Simulation summary

formula  space group  case  functional  resistivity ρ at 300 K [micro-ohm cm]
MgSc2Pt2  Immm  -  DFT (PBEsol)  31.6
CdZrNi2  P4/mmm, #123  -  r2SCAN meta-GGA  29.0
Pt2CuAu  I4/mmm, #139  with the lattice vectors of Pt2CuZn  DFT (PBEsol)  8.5
BaPtAl2  R3m, #160  -  r2SCAN meta-GGA  65.1